Crystal; Symmetry; Functional; me* [mₑ]
trigonal ZnBaAsH; P3m1, #156; PBEsol; 0.19
monoclinic Mo3S4SeTe; Cm, #8; revTPSS; 0.63
rhombohedral Mg4Hg3Se7; R3, #146; r2SCAN; 0.15
trigonal ScRbS2O8; P-3m1, #164; LDA; 1.07